Computed values

| Formula | Symmetry | System | Method | Remark | Result |
|---|---|---|---|---|---|
| clean Ge(111)-2x2, adatom model | - | reaction H2Se(g) → SeH* + H* (dissociative adsorption; SeH goes to the Ge adatom and H to the Ge rest atom) at an adatom and the nearest rest atom (bare Ge and bare Ge), surface supercell of 1.66 nm² | HSE06-D3(BJ)//r²SCAN+rVV10 | not checked against measurements | precursor-state adsorption energy before reaction (negative = bound) -0.46 eV; E(product) − E(separated reactants) -1.47 eV |
| amorphous In-Ga-Zn oxide (In:Ga:Zn = 5:1:3) | - | O atom (bonded to 2 In and 2 Zn at 1.99 to 2.31 Å), defect-free, quenched sample 6 | LAK on r²SCAN geometries | such values missed their lab check; a learned potential made the glass; the sign means little, as η is near 1 | ¹⁷O quadrupole coupling constant (C_Q) -2.59 MHz |
| zinc-blende GaAs | F-43m | interstitial Ag, charge +1 | r2SCAN | - | q_Bader(Ga) averaged over 4 atoms 2.6 Å from the defect center 0.63 e; q_Bader(As) averaged over 6 atoms 2.9 Å from the defect center -0.67 e; q_Bader(Ga) averaged over 5 atoms 4.7 Å from the defect center 0.67 e |
| Ni | Fm-3m, no. 225 | suspended 0.47 nm diameter [111]-oriented nanowire, 10-atom repeat unit | PBEsol | - | average change in bond distances from the unrelaxed bulk cut to the optimized geometry -2.8 %; greatest width of the nanowire between atomic centres 3.9 Å |
| interstitial oxygen near the 4H-SiC(1-100)/SiO2 interface | - | host a-SiO2, depth from interface 2: 0.1 Å, bonded neighbors: 3 Si at q = +2, 2 Si at q = -2 | HISS | one site in one model; its rebonding leaves an atom further out short of a bond; its depth differs with its charge; the same calculation in HSE06 missed its lab check | ε(0/-2) − E_VBM, 4H-SiC 3.51 eV |
| amorphous Si3N4 surface bearing 4.3 fluorine atoms and 4.3 NH groups per square nanometer | - | etch step (*N)3SiF + H(g) → (*N)2SiF• + *NH (H• breaking the Si-N back bond, from the N side), reacting Si (initial bonds F 1.58, N 1.73, N 1.77, N 1.80 Å, 1.73 Å bond broken), 1.16 nm² cell area | r²SCAN+rVV10 | its edge-sharing tetrahedra may be unusually reactive; one patch of a glass that a learned potential made; one site of one small amorphous model; other bonds change too; the surface is metastable, as it has a lower form | length of the new nitrogen–hydrogen bond in the reaction product 1.02 Å |
| vitreous InGaZnO4 | - | one Ar atom, at the migration bottleneck of one glass model, centred 1.95 Å from the nearest atom before gas insertion, tightest contact 2.51 Å from guest Ar to host O | transition-state theory on r²SCAN+rVV10 | not checked against measurements; a learned potential made the glass; bonds of the glass change; the gas only turns or shifts at the saddle; the barrier is only a lower bound for its path; a lower path may be missing; the top is approximate, as no saddle converged; uncertain by an order of magnitude or more; a real film may be far more permeable | log10 permeability coefficient (mol m⁻¹ s⁻¹ Pa⁻¹) for that cell at 25 °C, dilute gas -76.8; log10 permeability coefficient (mol m⁻¹ s⁻¹ Pa⁻¹) for that cell at 200 °C, dilute gas -53.8; log10 permeability coefficient (mol m⁻¹ s⁻¹ Pa⁻¹) for that cell at 400 °C, dilute gas -42.1 |
| perovskite BaZrO3 containing 1 Ba vacancy and 2 interstitial H per 8 formula units | - | lowest-energy configuration found, zero stress, space group Pmm2 | HSE06 on r²SCAN+rVV10 geometries | not checked against measurements | calculated VBM–CBM gap 4.8 eV |
| bixbyite Y2O3 | - | Hf replacing Y, charge 0, spin 1/2, on the Y site with 6 O at a mean 2.28 Å, about C1 symmetry, nucleus: O with 1 Hf at 2.06 Å and 3 Y at 2.30 to 2.37 Å, 2.37 Å from the atom with the most spin | HSE06 | - | principal component of A(¹⁷O) with the smallest absolute value -14.0 MHz; intermediate-magnitude principal value of the ¹⁷O hyperfine tensor -14.3 MHz; ¹⁷O A-tensor eigenvalue of largest magnitude -22.3 MHz; core contribution to the ¹⁷O Fermi contact term 1.48 MHz |
| transition state in the aqueous oxidation of the Si-Si bond of SiH(OSiH3)2-SiH3 (a cluster model of silicon's native oxide) by H2SO5 | - | 3 further explicit waters, etchant at 1 mol/L, its parts already together, one-step oxidation; at this point: 2 Si-O bonds form, Si-Si breaks, O-O breaks and 2 H transfers | ωB97M-V/SMD//B3LYP-D4 | - | Si-Si Wiberg bond order (bond to the leaving group) 0.91; intrinsic atomic orbital partial charge on the central silicon atom 1.20 e; leaving Si atom charge (IAO) 0.33 e; Wiberg index for the partially formed Si-O bond 0.29 |
| SiC | F-43m | in uniaxial strain normal to (100), lateral lattice held | HSE06 on r²SCAN geometries | not checked against measurements; in r2SCAN an instability sets in before the peak | estimated ideal uniaxial strength with fixed lateral dimensions (stress at the r2SCAN peak strain) 103.6 GPa |
| amorphous InGaZnO_x (In/Ga/Zn molar ratio 10/1/1) | - | O atom (bonded to 3 In and 1 Ga at 2.01 to 2.38 Å), pristine, quenched model 7 | LAK on r²SCAN geometries | such values missed their lab check; a learned potential made the glass | ¹⁷O quadrupole coupling constant (C_Q) -2.55 MHz |
| Si at the Σ3 (111)[1-10] symmetric tilt grain boundary (coherent twin) in fcc Al | - | substituting for Al, 1.21 solute atoms per nm² | r²SCAN + Landauer transport | this method missed its lab check on pure metals' clean boundaries; the solute hardly binds there; the solute's site lies off the boundary plane; may not be converged | ΔγGB (specific resistance change from the clean GB) 0.035 fΩ m²; Sharvin-corrected specific resistance 0.171 fΩ m²; ⟨R⟩, average electron reflection probability 19.3 %; areal Landauer conductance 1.129 ×10¹⁵ S/m² |
| TaI5* → TaI4* + I* on Si-terminated TaSi2(10-12) with 6.5 I nm⁻² preadsorbed | - | A = 1.53 nm² | RPBE//rev-vdW-DF2 | the surface itself rearranges; an adsorbed state may be short-lived; it may split as it lands; the search may have missed a lower arrangement of the layer; the barrier may be too low, as DFT didn't follow the whole path; the reactant is unbound in this method, so this means little | ETS − EIS, with the adsorbed reactant as initial state 1.07 eV |
| *CCHCH2CHCCHCH2CO + *O → *CCHCH2CHCCHCHCO + *OH on Pt(111) | - | - | harmonic transition-state theory on RPBE//rev-vdW-DF2 | - | log10 k_fwd (s⁻¹ per site, unit coverages) at 200 °C 1.5; log10 k_fwd (s⁻¹ per site, unit coverages) at 300 °C 3.6; log10 k_fwd (s⁻¹ per site, unit coverages) at 400 °C 5.0; lg(k_rev/s⁻¹) at 300 °C, site-normalised, unit coverages 2.1 |
| As-for-Si substitutional defect at the coincidence heterointerface between C54 TiSi2(001) and N-terminated TiN(111) | - | solute density one per 1.38 nm², 7:19 coincidence cell, 4.2° rotation, TiN strained by -3.1% and -3.6%, cell setting with a shortest and c longest | PBEsol | not checked against measurements; an idealized interface, with no sites tried inside the TiN | E_seg at the most stable segregation site, relative to a substitutional site in bulk TiSi2 (negative if bound) -0.21 eV |
| amorphous indium-zinc oxide (1:5 In:Zn) | - | Zn atom (neighbours O at 1.91, 1.97, 2.00 and 2.04 Å; nearest metal Zn at 2.66 Å), pristine, quenched model 4 | r²SCAN ΔSCF | not checked against measurements; a learned potential made the glass | XPS chemical shift ΔEb of the Zn 2p level relative to its mean in the defect-free film -0.10 eV |
| the aqueous equilibrium [Fe(H2O)6]²⁺ + Br⁻ ⇌ [FeBr(H2O)5]⁺ + H2O | - | - | ωB97M-V/SMD//B3LYP-D4 with 12 explicit outer waters | this method missed its lab check; the method's mean absolute error on like measurements is 2.5 log units | log10 K_assoc at T = 25 °C 0.3; ΔrG⦵(25 °C) -1.9 kJ/mol |
| body-centered cubic Nb | - | Sc at a substitutional site | RPBE | the same calculation in PBEsol missed its lab check | defect relaxation volume 4.3 Å^3; rate of change of formation energy with (110) in-plane biaxial tensile strain -23 meV/%; slope of defect formation energy vs. axial tensile strain, uniaxial stress in the [100] direction -13 meV/% |
| diamond cubic Si | Fd-3m, no. 227 | defect pair of Te at a substitutional site and Te at a substitutional site, charge +1, spin 1/2, about C3v symmetry, nucleus: Si with 4 Si at 2.36 Å, 4.48 Å from the atom with the most spin, mean of 3 alike | HSE06 | probably depends on the cell's size; the isotropic part lacks core polarization | A_iso(²⁹Si) -18.9 MHz; ²⁹Si anisotropic hyperfine parameter b (with A∥ = a + 2b) 0.11 MHz |
| Si0.5Ge0.5(100)-p(2×2) (clean, asymmetric-dimer model) | - | Mo atom (bonded to 2 O and 2 Cl, and to Ge of the surface) of intact adsorbed MoO2Cl2, adsorbate coverage of 0.82 per nm² | HSE06 ΔSCF on r²SCAN+rVV10 geometries | its lab check passed, but had no case like this; one random arrangement of the alloy; its calibration, in a metal, may not carry over; at best metastable, as a reacted form is lower; less sure, as electrons probably drifted into a level that the hole pulls down; less sure for a transition metal in a compound | Mo 3d5/2 core ionization energy (relative to the vacuum level of the surface with no adsorbate, calibrated using one experimental peak) 235.99 eV |
| Y-doped wurtzite Al0.67Sc0.33N with Y on 16.7% of cation sites | - | (0001) epitaxial film, biaxial strain of -1%, alloy modelled by one Al24Sc16Y8N48 SQS, spatially uniform P reversal passing through hexagonal BN-like layers | LDA | the same calculation in r2SCAN+rVV10 missed its lab check; real films switch at far lower fields | intrinsic switching field from the maximum slope of the energy path, forward 18.2 MV/cm; intrinsic coercive field from max. dE/dP along the path, backward switching 17.9 MV/cm |
| HfZrO4 | Pc, no. 7 | defect pair of La replacing Hf and Ta replacing Hf, polar orthorhombic phase, Hf and Zr in alternate (001) planes, charge +1, spin 1/2, about C1 symmetry, nucleus: Hf with 7 O at 2.03 to 2.26 Å, 2.1 Å from the atom with the most spin | PBEsol on HSE06 geometries | a lower, rearranged state exists | net spin within the atom's Voronoi cell -0.008 electrons |
| hydroxylated anatase TiO2(001) surface (4.7 terminal OH/nm²) | - | O atom (in C4H11O3Ti; bonded to C and Ti) of the adsorbed product of the step O-Ti(OEt)3* + H2O → O-Ti(OH)(OEt)2* + EtOH (earlier: Ti(OEt)4 monomer binds at O-H and loses OEt as EtOH), adsorbate coverage of 0.78 per nm² | HSE06 ΔSCF on r²SCAN+rVV10 geometries | not checked against measurements; the real surface's full reconstruction is left out; the product may have lower forms | core-level O 1s binding-energy shift (relative to O bonded to C and Ti in gaseous Ti(OEt)4) -0.10 eV |
| h-BN | P63/mmc | C on B's site next to a vacancy of N, at the measured lattice, charge -1, spin 1/2, about C1 symmetry, nucleus: B with 2 N at 1.41 to 1.45 Å and 1 C at 1.55 Å, 1.55 Å from the atom with the most spin | HSE06 | this charge is never the stable one | ¹¹B nuclear quadrupole coupling eQV_zz/h 4.00 MHz; EFG asymmetry parameter η 0.20; net spin within the atom's Voronoi cell 0.070 electrons; atomic s spin population ρs (PAW sphere) -0.002 electrons; site-projected net spin of p character (PAW sphere) 0.023 electrons |
| hexagonal La2O3 | P-3m1, no. 164 | Ni replacing La, charge -1, spin 1, about C3v symmetry, nucleus: O with 1 Ni at 2.03 Å and 3 La at 2.41 to 2.48 Å, 2.03 Å from the atom with the most spin, mean of 3 alike | r²SCAN on HSE06 geometries | - | quadrupolar coupling constant χ of oxygen-17 -2.62 MHz; net spin within the atom's Voronoi cell 0.056 electrons |
| SiBr3* → SiBr2* + Br* on the Si-terminated Mo5Si3(110) surface | - | - | r²SCAN+rVV10//rev-vdW-DF2 | the same calculation in rev-vdW-DF2 missed its lab check; further bonds break past the saddle | ETS − EIS, with the adsorbed reactant as initial state 0.18 eV |
| Ir–acac bond scission in Ir(acac)(CO)2* yielding Ir(CO)2* + acac* on Ir(111) precovered by 5.0 O per nm² | - | 1.61 nm² cell, acac: acetylacetonate | harmonic transition-state theory on r²SCAN+rVV10//rev-vdW-DF2 | the same calculation in rev-vdW-DF2 missed its lab check on clean surfaces' barriers; only an estimate, as no saddle converged; may be too fast, as any rise to the separated fragments isn't counted | log10 of the forward rate constant in s⁻¹ at 200 °C 2.3; log10 of the forward rate constant in s⁻¹ at 300 °C 4.3; log10 of the forward rate constant in s⁻¹ at 400 °C 5.6; log10 of the reactive sticking coefficient at 300 °C, neglecting site blocking by the layer 0.0 |
| TaAl3 | I4/mmm | D022 structure, under a constant hydrostatic tension of 2 GPa, in tension along [100], other stresses relaxed, stress and strain counted from the hydrostatic state | r2SCAN | not checked against measurements; approximate; only a few wavevectors were tested | critical true stress σc (phonon instability occurs first) 22.1 GPa; tensile engineering strain at first instability 13.5 % |
| α-Al2O3(0001) slab with a fluorinated surface holding 10.2 F per nm² | - | ligand transfer F* + SiHCl(CH3)2 → Cl* + SiHF(CH3)2, which hands Cl to a top Al atom (originally bonded to 2 O and 2 F), cell area 1.37 nm² | ωB97M-V//r²SCAN+rVV10 | r2SCAN+rVV10 missed its lab check on barriers; a more strongly bound state lies off this path; the starting site has a lower form | overall activation energy with desorption included, taken as the largest climb from any state to a later one 0.68 eV |
| Rh | Fm-3m | randomly placed S atoms on Rh sites, 5.8 per 100 lattice sites | PBEsol | many defects may have changed form on relaxing | root mean square deviation (RMSD) of atomic positions from the lattice sites 0.18 Å; largest principal strain against the equal-volume perfect lattice in any cell, good to 2 points 0.4 % |
| cyclo[C(CH2CH3)(SiCl2)CHCHCHCH] adsorbed on Ni/Si-terminated NiSi(010) (axes b < a < c) | - | - | rev-vdW-DF2 | - | shortest interfacial Si–Ni bond, adsorbate Si to surface Ni 2.23 Å; shortest interfacial Cl–Ni bond, adsorbate Cl to surface Ni 2.52 Å; shortest interfacial C–Si bond, adsorbate C to surface Si 1.94 Å; shortest interfacial C–Ni bond, adsorbate C to surface Ni 2.17 Å; length of the longest C-C bond within the adsorbed species 1.56 Å; carbon–silicon bond length in the adsorbate 1.91 Å |